| Formula | Space group | System | Functional | Remark | Result |
|---|---|---|---|---|---|
| Mo(110) with half a monolayer of O adsorbed at three-fold hollows in a (2×1) pattern | - | surface Mo atom (bonded to 2 O and 10 Mo, and to O of the adsorbate; 1.1 Å below the adsorbate-free surface's top heavy atom) beside intact adsorbed W(CO)6, adsorption density 0.89 nm⁻² | r2SCAN on r2SCAN+rVV10 geometries | at best metastable, as a reacted form is lower | Mo Bader charge (ground state) 0.68 e; final-state partial charge on Mo from Bader analysis, including the charge of the core hole 0.22 e |
| hydroxylated α-cristobalite SiO2(101) (single silanols, 4.9 OH/nm²) | - | Mo atom (in Cl4Mo; bonded to 4 Cl, and to O of the surface) of the adsorbed product of the step O-H* + MoCl5 → O-MoCl4* + HCl, adsorption density 0.61 nm⁻² | r2SCAN on r2SCAN+rVV10 geometries | the product may have lower forms | Mo Bader charge (ground state) 2.18 e; ground-state μ_spin(Mo) 0.81 μB |
| hydroxylated α-Al2O3(0001) surface with 15.3 bridging OH groups per nm² | - | Mo atom (in Cl3HMoO; bonded to O and 3 Cl, and to O of the surface) of the adsorbed product of the step O-MoCl4* + H2O → O-MoCl3(OH)* + HCl (earlier: MoCl5 binds at O-H and loses Cl as HCl), adsorption density 0.73 nm⁻² | r2SCAN on r2SCAN+rVV10 geometries | the product may have lower forms | Mo Bader charge (ground state) 2.27 e; ground-state μ_spin(Mo) 0.86 μB |
| clean monoclinic HfO2(-111) slab | - | Mo atom (in ClMoO2; bonded to 2 O and Cl, and to 2 O of the surface) of the adsorbed product of the step MoO2Cl2 → MoO2Cl* + Cl*, adsorption density 0.76 nm⁻² | r2SCAN on r2SCAN+rVV10 geometries | the product may have lower forms | Mo Bader charge (ground state) 2.60 e |
| 2H-MoS2 | P63/mmc | Cl on S's site next to interstitial H, 2H polytype, at the measured lattice, charge 0 | DFT (r2SCAN) | - | Bader charge of one Mo atom 2.5 Å from the defect center (lower value of the 2 types at that distance) 1.17 e; mean net Bader charge of 2 molybdenum atoms located 2.5 Å from the center of the defect (algebraically higher of 2 site types there) 1.26 e; Bader charge of one S atom 3.0 Å from the defect center (lower value of the 2 types at that distance) -0.67 e; mean net Bader charge of 2 sulfur atoms located 3.0 Å from the center of the defect (algebraically higher of 2 site types there) -0.61 e; average Bader charge of 2 S atoms 3.2 Å from the defect center -0.63 e; average Bader charge of 2 S atoms 3.5 Å from the defect center -0.59 e |
| Si(100)-(2×1), with one OH and one H on each dimer, and every OH on the same side of the row | - | Mo atom (in MoO2; bonded to 2 O, and to 2 O of the surface) of the adsorbed product of the step O-H* + O-MoO2Cl* → (O)2MoO2* + HCl (earlier: MoO2Cl2 binds at O-H and loses Cl as HCl), coverage 0.85 per nm² | r2SCAN on r2SCAN+rVV10 geometries | the product may have lower forms | Mo Bader charge (ground state) 2.63 e |
| W | Im-3m | Mo migration by the vacancy mechanism, on W's site, paired with a vacancy of W | DFT (r2SCAN) | - | QTAIM (Bader) net atomic charge of Mo at the saddle point 0.21 e; Mo magnetic moment at the saddle point 0.0 μB; relaxation volume at the saddle point -4.6 Å³; shortest Mo-W interatomic distance at the saddle point 2.71 Å |
| adsorbate-free Ru(0001) | - | Mo atom (in Cl3MoO; bonded to O and 3 Cl, and to 2 Ru of the surface) of the adsorbed product of the step MoOCl4 → MoOCl3* + Cl*, adsorption density 0.99 nm⁻² | r2SCAN on r2SCAN+rVV10 geometries | the product may have lower forms | Mo Bader charge (ground state) 1.50 e; final-state partial charge on Mo from Bader analysis, including the charge of the core hole 1.08 e; screening electrons gained by the adsorbate with the core hole (Bader count, which overstates charge transfer) 1.23 |